At the B2GP-PLYP-D3(BJ)//ωB97X-D3(BJ) level, the gas-phase dissociative ionization e⁻ + TiCpCl3 → TiCl3 + Cp⁺ + 2 e⁻ (remark: not checked against measurements) shows a 0 K thermochemical threshold energy of 11.70 eV.
At the r²SCAN-D4//ωB97X-D3(BJ) level, the electron-induced dipolar dissociation of gaseous SiOFBr into Br⁻ and SiOF⁺ (remark: not checked against measurements) shows a 0 K thermochemical threshold energy of 10.53 eV.
At the r²SCAN-D4//ωB97X-D3(BJ) level, the gas-phase electron-impact dissociative ionization e + TaCl4(OAc) → TaCl4⁺ + OAc + 2e (remark: not checked against measurements) shows a 0 K thermochemical threshold energy of 11.15 eV.
According to r²SCAN-D4//ωB97X-D3(BJ), the dissociative attachment process e + Si2HCl5 → H + Si(SiCl3)Cl2⁻ in the gas phase (parent molecule: pentachlorodisilane) (remark: not checked against measurements) has a 0 K thermochemical threshold energy of 0.62 eV.
At the PBE0-D3(BJ)//ωB97X-D3(BJ) level, the gas-phase dissociative electron attachment e⁻ + V(iPr)Cl3 → V(iPr)Cl2⁻ (rearranged) + Cl (remark: not checked against measurements) shows a 0 K thermochemical threshold energy of 1.45 eV.
According to PBE0-D3(BJ)//ωB97X-D3(BJ), the gas-phase dissociative ionization e⁻ + InMe2(OH) → InMe2⁺ + OH + 2 e⁻ (remark: not checked against measurements) has a 0 K thermochemical threshold energy of 9.64 eV.
At the ωB97M-V//ωB97X-D3(BJ) level, the gas-phase ion-pair formation e⁻ + InH2 → InH⁺ + H⁻ + e⁻ (remark: not checked against measurements) shows a 0 K thermochemical threshold energy of 8.71 eV.
According to ωB97M-V//ωB97X-D3(BJ), the reaction Zr(O)H2(g) + e⁻ → Zr(O)H⁺(g) + H(g) + 2e⁻ (remark: not checked against measurements) has a 0 K thermochemical threshold energy of 9.97 eV.
According to r²SCAN-D4//ωB97X-D3(BJ), the gas-phase dissociative electron attachment e⁻ + BCl2(AsH3) → BCl(AsH3)⁻ (rearranged) + Cl (remark: not checked against measurements) has a 0 K thermochemical threshold energy of 0.80 eV.
At the ωB97M-V//ωB97X-D3(BJ) level, the gas-phase dissociative ionization e⁻ + InMe(iPr) → In(iPr)⁺ + CH3 + 2 e⁻ (remark: not checked against measurements) shows a 0 K thermochemical threshold energy of 7.82 eV.
At the ωB97M-V//ωB97X-D3(BJ) level, dissociative electron capture by gaseous GeHBr3 to give GeBr3 + H⁻ (remark: not checked against measurements) shows a 0 K thermochemical threshold energy of 2.36 eV.
According to CCSD(T)//ωB97X-D3(BJ), the gas-phase dissociative ionization e⁻ + PEt2 → PEt⁺ + C2H5 + 2 e⁻ (remark: not checked against measurements) has a 0 K thermochemical threshold energy of 10.96 eV.
At the r²SCAN-D4//ωB97X-D3(BJ) level, the dissociative attachment process e + HfCl4(CO) → Cl + HfCl3(CO)⁻ in the gas phase (remark: not checked against measurements) shows a 0 K thermochemical threshold energy of 2.22 eV.
At the ωB97M-V//ωB97X-D3(BJ) level, the gas-phase dissociative electron attachment e⁻ + GeH3(OSiMe3) → GeH2(OSiMe3)⁻ + H (remark: not checked against measurements) shows a 0 K thermochemical threshold energy of 1.49 eV.
According to r²SCAN-D4//ωB97X-D3(BJ), the gas-phase dissociative electron attachment e⁻ + MoCl(NMe2) → MoCl⁻ + NMe2 (remark: not checked against measurements; a ground state's spin is unsure) has a 0 K thermochemical threshold energy of 1.73 eV.
At the B2GP-PLYP-D3(BJ)//ωB97X-D3(BJ) level, the gas-phase dissociative electron attachment e⁻ + RuCpMe(CO) → RuMe(CO) + Cp⁻ (remark: not checked against measurements) shows a 0 K thermochemical threshold energy of 2.18 eV.
According to B2GP-PLYP-D3(BJ)//ωB97X-D3(BJ), the gas-phase dissociative ionization e⁻ + Co(SiCl3)(CO)2 → Co(CO)2 + SiCl3⁺ + 2 e⁻ (remark: not checked against measurements; the double hybrid and the other functionals disagree; a ground state's spin is unsure; spin-contaminated) has a 0 K thermochemical threshold energy of 9.17 eV.
According to CCSD(T)//ωB97X-D3(BJ), the gas-phase dissociative ionization e⁻ + InMe(OMe)2 → InMe(OMe) + OCH3⁺ (rearranged) + 2 e⁻ (remark: not checked against measurements) has a 0 K thermochemical threshold energy of 10.34 eV.
According to PBE0-D3(BJ)//ωB97X-D3(BJ), the gas-phase dissociative electron attachment e⁻ + SiEt3Cl → SiEt2Cl + C2H5⁻ (remark: not checked against measurements) has a 0 K thermochemical threshold energy of 4.00 eV.
At the CCSD(T)//ωB97X-D3(BJ) level, the gas-phase electron-impact dissociative ionization ScO(OH) + e⁻ → OH⁺ + ScO + 2e⁻ (remark: not checked against measurements) shows a 0 K thermochemical threshold energy of 17.70 eV.
At the r²SCAN-D4//ωB97X-D3(BJ) level, the gas-phase dissociative ionization e⁻ + WOF2 → WOF⁺ + F + 2 e⁻ (remark: not checked against measurements) shows a 0 K thermochemical threshold energy of 14.85 eV.
At the CCSD(T)//ωB97X-D3(BJ) level, the gas-phase dissociative electron attachment e⁻ + RuMeF2 → RuMeF⁻ + F (remark: not checked against measurements; a structure keeps a stray imaginary mode) shows a 0 K thermochemical threshold energy of 2.84 eV.
At the r²SCAN-D4//ωB97X-D3(BJ) level, the gas-phase dissociative electron attachment e⁻ + TiF3Cl → TiF2Cl + F⁻ (remark: not checked against measurements) shows a 0 K thermochemical threshold energy of 2.62 eV.
At the PBE0-D3(BJ)//ωB97X-D3(BJ) level, the gas-phase ion-pair formation e⁻ + GaMe2(OH) → GaMe(OH)⁺ + CH3⁻ + e⁻ (remark: not checked against measurements) shows a 0 K thermochemical threshold energy of 9.87 eV.
At the B2GP-PLYP-D3(BJ)//ωB97X-D3(BJ) level, dissociative electron ionisation of an isolated GeClI2 molecule giving neutral GeClI, I⁺ and 2 outgoing electrons (remark: not checked against measurements) shows a 0 K thermochemical threshold energy of 11.26 eV.
At the r²SCAN-D4//ωB97X-D3(BJ) level, dissociative electron ionisation of an isolated TaHCl molecule giving neutral TaCl, H⁺ and 2 outgoing electrons (remark: not checked against measurements; includes a large, rough spin-orbit shift; a ground state's spin is unsure) shows a 0 K thermochemical threshold energy of 16.77 eV.
According to ωB97M-V//ωB97X-D3(BJ), the gas-phase dissociative electron attachment e⁻ + Mo(NH2)2 → Mo(NH2)⁻ + NH2 (remark: not checked against measurements) has a 0 K thermochemical threshold energy of 2.99 eV.
According to B2GP-PLYP-D3(BJ)//ωB97X-D3(BJ), the reaction SbOF2(g) + e⁻ → SbOF⁺(g) + F(g) + 2e⁻ (remark: not checked against measurements) has a 0 K thermochemical threshold energy of 13.29 eV.
According to PBE0-D3(BJ)//ωB97X-D3(BJ), dissociative attachment (e + Ga(OSiH3) → SiH3O⁻ + Ga, gas phase) (remark: not checked against measurements) has a 0 K thermochemical threshold energy of 1.81 eV.
According to ωB97M-V//ωB97X-D3(BJ), dissociative electron capture by gaseous RuF2Cl to give RuFCl + F⁻ (remark: not checked against measurements) has a 0 K thermochemical threshold energy of 0.02 eV.
At the B2GP-PLYP-D3(BJ)//ωB97X-D3(BJ) level, the gas-phase dissociative electron attachment e⁻ + GaHMe2 → GaHMe⁻ + CH3 (remark: not checked against measurements) shows a 0 K thermochemical threshold energy of 2.23 eV.
At the ωB97M-V//ωB97X-D3(BJ) level, the gas-phase dissociative ionization e⁻ + SnH2Et2 → SnH2Et⁺ + C2H5 + 2 e⁻ (remark: not checked against measurements) shows a 0 K thermochemical threshold energy of 9.70 eV.